Simulation summary

Crystal, Space group, Method, Result
AgAl₂O₆As, "C2/c, no. 15", r2SCAN, density of states effective mass for electrons 0.44 m₀; 300 K effective density of conduction-band states N_C 7.3e+18 cm^-3; spacing of the two lowest CBs 2.27 eV; hole eff. mass 15 m₀; valence band DOS mass 18 m₀; hole effective density of states (Nv) at room temperature 2e+21 cm^-3
K₂B₂S₅, "Pnma, no. 62", r²SCAN+rVV10, density of states effective mass for electrons 4.2 m₀; 300 K effective density of conduction-band states N_C 2.1e+20 cm^-3; spacing of the two lowest CBs 0.00 eV; hole eff. mass 2.5 m₀; valence band DOS mass 6.0 m₀; hole effective density of states (Nv) at room temperature 3.7e+20 cm^-3
MoO₅P, "P-1, no. 2", r²SCAN+U, density of states effective mass for electrons 2.9 m₀; 300 K effective density of conduction-band states N_C 1.2e+20 cm^-3; energy separation to the next conduction band of the same spin 0.13 eV; hole eff. mass 6.3 m₀; valence band DOS mass 7.6 m₀; hole effective density of states (Nv) at room temperature 5.3e+20 cm^-3
Tl2Ge2S5, C2/c, r²SCAN+rVV10, density of states effective mass for electrons 3.0 m₀; 300 K effective density of conduction-band states N_C 1.3e+20 cm^-3; spacing of the two lowest CBs 0.06 eV; hole eff. mass 1.5 m₀; valence band DOS mass 2.3 m₀; hole effective density of states (Nv) at room temperature 8.6e+19 cm^-3
MgTl₂Te₂, "Ibam, no. 72", r²SCAN+rVV10, density of states effective mass for electrons 1.1 m₀; 300 K effective density of conduction-band states N_C 3.1e+19 cm^-3; spacing of the two lowest CBs 0.06 eV; hole eff. mass 0.78 m₀; valence band DOS mass 2.7 m₀; hole effective density of states (Nv) at room temperature 1.1e+20 cm^-3
ScMn₂S₄, "P4₁, no. 76", r2SCAN, density of states effective mass for electrons 9.8 m₀; 300 K effective density of conduction-band states N_C 7.7e+20 cm^-3; energy separation to the next conduction band of the same spin 0.00 eV; hole eff. mass 8.6 m₀; valence band DOS mass 7.2 m₀; hole effective density of states (Nv) at room temperature 4.8e+20 cm^-3
HgKF, "P4/nmm, no. 129", r²SCAN+rVV10, density of states effective mass for electrons 1.6 m₀; 300 K effective density of conduction-band states N_C 4.9e+19 cm^-3; spacing of the two lowest CBs 1.38 eV; hole eff. mass 0.30 m₀; valence band DOS mass 3.8 m₀; hole effective density of states (Nv) at room temperature 1.9e+20 cm^-3
SnMnO₄, "Cmmm, no. 65", r²SCAN+U, density of states effective mass for electrons 0.56 m₀; 300 K effective density of conduction-band states N_C 1e+19 cm^-3; energy separation to the next conduction band of the same spin 1.40 eV; hole eff. mass 1.8 m₀; valence band DOS mass 1.7 m₀; hole effective density of states (Nv) at room temperature 5.5e+19 cm^-3
InTl₂CsCl₆, "R-3, no. 148", r²SCAN+rVV10, density of states effective mass for electrons 6.1 m₀; 300 K effective density of conduction-band states N_C 3.8e+20 cm^-3; spacing of the two lowest CBs 0.47 eV; hole eff. mass 2.0 m₀; valence band DOS mass 2.0 m₀; hole effective density of states (Nv) at room temperature 6.9e+19 cm^-3
HgAsP, "P3m1, no. 156", r²SCAN+rVV10, density of states effective mass for electrons 0.59 m₀; 300 K effective density of conduction-band states N_C 1.1e+19 cm^-3; spacing of the two lowest CBs 1.01 eV; hole eff. mass 0.33 m₀; valence band DOS mass 2.3 m₀; hole effective density of states (Nv) at room temperature 8.7e+19 cm^-3
HgSr₂F₆, "Immm, no. 71", r2SCAN, density of states effective mass for electrons 0.74 m₀; 300 K effective density of conduction-band states N_C 1.6e+19 cm^-3; spacing of the two lowest CBs 4.73 eV; hole eff. mass 4.0 m₀; valence band DOS mass 6.8 m₀; hole effective density of states (Nv) at room temperature 4.4e+20 cm^-3
CoFr₃Br₅, "I4/mcm, no. 140", r²SCAN+U+rVV10, density of states effective mass for electrons 8.2 m₀; 300 K effective density of conduction-band states N_C 5.9e+20 cm^-3; energy separation to the next conduction band of the same spin 0.00 eV; separation between E_c↑ and E_c↓ 1.14 eV; hole eff. mass 3.3 m₀; valence band DOS mass 7.7 m₀
FeLi₆Br₈, "I4/mmm, no. 139", r²SCAN+U, density of states effective mass for electrons 15 m₀; 300 K effective density of conduction-band states N_C 1.4e+21 cm^-3; energy separation to the next conduction band of the same spin 0.21 eV; valence band DOS mass 20 m₀; hole effective density of states (Nv) at room temperature 2.2e+21 cm^-3; ΔE to next VB (same spin) 0.05 eV
Gd₅As₂O₁₀Cl, "C2/m, no. 12", r2SCAN, density of states effective mass for electrons 2.1 m₀; 300 K effective density of conduction-band states N_C 7.8e+19 cm^-3; energy separation to the next conduction band of the same spin 0.04 eV; hole eff. mass 6.0 m₀; valence band DOS mass 9.8 m₀; hole effective density of states (Nv) at room temperature 7.7e+20 cm^-3
LiScC₂O₆, "R-3, no. 148", r2SCAN, density of states effective mass for electrons 3.4 m₀; 300 K effective density of conduction-band states N_C 1.6e+20 cm^-3; spacing of the two lowest CBs 0.42 eV; hole eff. mass 2.7 m₀; valence band DOS mass 7.1 m₀; hole effective density of states (Nv) at room temperature 4.7e+20 cm^-3
C₁₅H₁₂O₂S, "P-1, no. 2", r²SCAN+rVV10, density of states effective mass for electrons 6.0 m₀; 300 K effective density of conduction-band states N_C 3.7e+20 cm^-3; spacing of the two lowest CBs 0.02 eV; hole eff. mass 4.6 m₀; valence band DOS mass 6.7 m₀; hole effective density of states (Nv) at room temperature 4.4e+20 cm^-3
SnAl₂OCl₆, "P2₁/c, no. 14", r²SCAN+rVV10, density of states effective mass for electrons 5.7 m₀; 300 K effective density of conduction-band states N_C 3.5e+20 cm^-3; spacing of the two lowest CBs 0.00 eV; hole eff. mass 22 m₀; valence band DOS mass 13 m₀; hole effective density of states (Nv) at room temperature 1.1e+21 cm^-3
Ge₂P₂S₆, "P2₁/c, no. 14", r2SCAN, density of states effective mass for electrons 1.7 m₀; 300 K effective density of conduction-band states N_C 5.6e+19 cm^-3; spacing of the two lowest CBs 0.19 eV; hole eff. mass 1.5 m₀; valence band DOS mass 2.0 m₀; hole effective density of states (Nv) at room temperature 7.3e+19 cm^-3
MgSrB₁₂, "P4/mmm, no. 123", r2SCAN, density of states effective mass for electrons 0.45 m₀; 300 K effective density of conduction-band states N_C 7.6e+18 cm^-3; spacing of the two lowest CBs 1.47 eV; hole eff. mass 0.32 m₀; valence band DOS mass 1.1 m₀; hole effective density of states (Nv) at room temperature 2.7e+19 cm^-3
BaNi₂P₂O₈, "R-3, no. 148", r²SCAN+U, density of states effective mass for electrons 30 m₀; 300 K effective density of conduction-band states N_C 4.2e+21 cm^-3; energy separation to the next conduction band of the same spin 0.00 eV; hole eff. mass 4.9 m₀; valence band DOS mass 11 m₀; hole effective density of states (Nv) at room temperature 8.6e+20 cm^-3
C2H14N6O6P2Zn, Fdd2, r²SCAN+rVV10, density of states effective mass for electrons 1.3 m₀; 300 K effective density of conduction-band states N_C 3.6e+19 cm^-3; spacing of the two lowest CBs 0.22 eV; hole eff. mass 6.6 m₀; valence band DOS mass 5.9 m₀; hole effective density of states (Nv) at room temperature 3.6e+20 cm^-3
NaFrH₂, "P4/nmm, no. 129", r2SCAN, density of states effective mass for electrons 1.1 m₀; 300 K effective density of conduction-band states N_C 2.9e+19 cm^-3; spacing of the two lowest CBs 0.00 eV; hole eff. mass 1.6 m₀; valence band DOS mass 2.8 m₀; hole effective density of states (Nv) at room temperature 1.1e+20 cm^-3
HgCaO₂, "R-3m, no. 166", r2SCAN, density of states effective mass for electrons 0.76 m₀; 300 K effective density of conduction-band states N_C 1.7e+19 cm^-3; spacing of the two lowest CBs 3.66 eV; hole eff. mass 1.6 m₀; valence band DOS mass 2.8 m₀; hole effective density of states (Nv) at room temperature 1.2e+20 cm^-3
Bi₂YNa₃S₆, "C2/m, no. 12", r2SCAN, density of states effective mass for electrons 1.5 m₀; 300 K effective density of conduction-band states N_C 4.5e+19 cm^-3; spacing of the two lowest CBs 0.80 eV; hole eff. mass 0.70 m₀; valence band DOS mass 1.3 m₀; hole effective density of states (Nv) at room temperature 3.6e+19 cm^-3
fresnoite-type TiBa₂Ge₂O₈, "P4bm, no. 100", r2SCAN, density of states effective mass for electrons 5.2 m₀; 300 K effective density of conduction-band states N_C 3e+20 cm^-3; spacing of the two lowest CBs 0.00 eV; hole eff. mass 4.7 m₀; valence band DOS mass 15 m₀; hole effective density of states (Nv) at room temperature 1.4e+21 cm^-3
InPO₄·H₂O, "P-1, no. 2", r2SCAN, density of states effective mass for electrons 0.47 m₀; 300 K effective density of conduction-band states N_C 8e+18 cm^-3; spacing of the two lowest CBs 1.63 eV; hole eff. mass 5.9 m₀; valence band DOS mass 6.5 m₀; hole effective density of states (Nv) at room temperature 4.2e+20 cm^-3
Ge(TeO3)2, P21/c, r2SCAN, density of states effective mass for electrons 4.6 m₀; 300 K effective density of conduction-band states N_C 2.5e+20 cm^-3; spacing of the two lowest CBs 0.00 eV; hole eff. mass 3.0 m₀; valence band DOS mass 4.2 m₀; hole effective density of states (Nv) at room temperature 2.2e+20 cm^-3
C₈H₅NO₄, "Pna2₁, no. 33", r²SCAN+rVV10, density of states effective mass for electrons 8.5 m₀; 300 K effective density of conduction-band states N_C 6.2e+20 cm^-3; spacing of the two lowest CBs 0.00 eV; hole eff. mass 20 m₀; valence band DOS mass 19 m₀; hole effective density of states (Nv) at room temperature 2.1e+21 cm^-3
Al₂CaSi₂O₈, "P-1, no. 2", r2SCAN, density of states effective mass for electrons 0.49 m₀; 300 K effective density of conduction-band states N_C 8.5e+18 cm^-3; spacing of the two lowest CBs 1.92 eV; hole eff. mass 8.9 m₀; valence band DOS mass 9.7 m₀; hole effective density of states (Nv) at room temperature 7.5e+20 cm^-3
CaMnOSe, Pca21, r2SCAN, density of states effective mass for electrons 0.44 m₀; 300 K effective density of conduction-band states N_C 7.3e+18 cm^-3; energy separation to the next conduction band of the same spin 0.04 eV; hole eff. mass 4.5 m₀; valence band DOS mass 4.5 m₀; hole effective density of states (Nv) at room temperature 2.4e+20 cm^-3
Ba2As3O6Br, P21/m, r2SCAN, density of states effective mass for electrons 3.1 m₀; 300 K effective density of conduction-band states N_C 1.4e+20 cm^-3; spacing of the two lowest CBs 0.03 eV; hole eff. mass 2.6 m₀; valence band DOS mass 3.9 m₀; hole effective density of states (Nv) at room temperature 2e+20 cm^-3
CoCl₂·6H₂O, "C2/m, no. 12", r²SCAN+U+rVV10, density of states effective mass for electrons 29 m₀; 300 K effective density of conduction-band states N_C 3.9e+21 cm^-3; energy separation to the next conduction band of the same spin 1.02 eV; hole eff. mass 22 m₀; valence band DOS mass 11 m₀; hole effective density of states (Nv) at room temperature 9.7e+20 cm^-3